DFT results

Formula & Space group & System & Theory & Remark & Result \\
\hline
orthorhombic In3GeO6 & Cmc21 & T/K = 300 & DFT (r2SCAN) & metallic, and in good metals electrons carry most of the heat; the lattice part leaves out scattering by electrons, so may be too high & electronic contribution to the thermal conductivity at 300 K (Wiedemann–Franz law) 23 W/(m·K); phononic part of the thermal conductivity for heat flow along the crystallographic a axis 3.3 W/(m·K); b-direction phonon thermal conductivity kph 3.0 W/(m·K); lattice thermal conductivity κl in the c direction 4.0 W/(m·K) \\
hexagonal GaTi3C2 & P63/mmc & T/K = 300 & DFT (r2SCAN) & metallic, and in good metals electrons carry most of the heat; the lattice part leaves out scattering by electrons, so may be too high & electronic contribution to the thermal conductivity at 300 K (Wiedemann–Franz law) 38 W/(m·K); lattice contribution to the thermal conductivity 17 W/(m·K); isotopically pure κph 17 W/(m·K); lattice thermal conductivity κL for 100 nm grains 10 W/(m·K); lattice thermal diffusivity 6.6 mm²/s; isochoric heat capacity per unit volume 2.51 MJ/(m³ K); heat-capacity-weighted anharmonic linewidth-to-frequency ratio in percent 0.76 \\
monoclinic Ni5Ge3 & C2/c & T/K = 300 & DFT (r2SCAN) & metallic, and in good metals electrons carry most of the heat; the lattice part leaves out scattering by electrons, so may be too high & κe at 300 K (Wiedemann–Franz, PBEsol) 21 W/(m·K); a-axis lattice thermal conductivity of a single 100 nm grain 1.3 W/(m·K); phonon thermal conductivity in the b direction inside one 100 nm grain 1.4 W/(m·K); intragrain lattice thermal conductivity along c for a grain size of 100 nm 1.2 W/(m·K) \\
trigonal AlCo2Si2 & P-3m1 & T/K = 300 & DFT (r2SCAN) & metallic, and in good metals electrons carry most of the heat; the lattice part leaves out scattering by electrons, so may be too high & electronic contribution to the thermal conductivity at 300 K (Wiedemann–Franz law) 87 W/(m·K); phononic part of the thermal conductivity for heat flow along the crystallographic a axis 16 W/(m·K); b-direction phonon thermal conductivity kph 16 W/(m·K); lattice thermal conductivity κl in the c direction 13 W/(m·K) \\
monoclinic Ni4B3 & - & T/K = 300 & DFT (r2SCAN) & metallic, and in good metals electrons carry most of the heat; the lattice part leaves out scattering by electrons, so may be too high & κe at 300 K (Wiedemann–Franz, PBEsol) 22 W/(m·K); lattice contribution to the thermal conductivity 6.6 W/(m·K); isotopically pure κph 6.8 W/(m·K); lattice thermal conductivity κL for 100 nm grains 4.9 W/(m·K); lattice thermal diffusivity 1.7 mm²/s; isochoric heat capacity per unit volume 3.85 MJ/(m³ K); heat-capacity-weighted anharmonic linewidth-to-frequency ratio in percent 1.6 \\